{"compound": "gaseous MoF5(SMe)⁺", "system": "doublet, cation of: pentafluoro(methanethiolato)molybdenum", "method": "ωB97X-D3(BJ)", "shortest Mo-F distance (center to ligand) [Å]": 1.781, "longest Mo-F distance (center to ligand) [Å]": 1.802, "Mo-S distance [Å]": 2.584, "smallest F-Mo-F angle [degrees]": 89, "largest F-Mo-F angle [degrees]": 163, "smallest F-Mo-S angle [degrees]": 81}
{"compound": "gaseous MoF5(NCO)⁻", "system": "doublet, anion of: pentafluoro(isocyanato)molybdenum", "method": "ωB97X-D3(BJ)", "remark": "a structure keeps a stray imaginary mode", "shortest Mo-F distance (center to ligand) [Å]": 1.875, "longest Mo-F distance (center to ligand) [Å]": 1.892, "Mo-N distance [Å]": 2.025, "smallest F-Mo-F angle [degrees]": 87, "largest F-Mo-F angle [degrees]": 180, "smallest F-Mo-N angle [degrees]": 90}
{"compound": "gaseous MoF3Cl2⁺", "system": "singlet, cation of: dichlorotrifluoromolybdenum", "method": "ωB97X-D3(BJ)", "shortest Mo-F distance (center to ligand) [Å]": 1.781, "longest Mo-F distance (center to ligand) [Å]": 1.801, "Mo-Cl distance (center to ligand) [Å]": 2.142, "Cl-Mo-Cl angle [degrees]": 113, "smallest Cl-Mo-F angle [degrees]": 93, "largest Cl-Mo-F angle [degrees]": 124}
{"compound": "gaseous MoF5(hmds)", "system": "hmds: bis(trimethylsilyl)amido", "method": "PBE0-D3(BJ)", "shortest Mo-F distance (centre to ligand) [Å]": 1.846, "longest Mo-F distance (centre to ligand) [Å]": 1.873, "Mo-N distance (centre to ligand) [Å]": 1.880, "intrinsic atomic orbital charge on the central Mo [e]": 2.19, "Bader charge on the central Mo [e]": 3.12}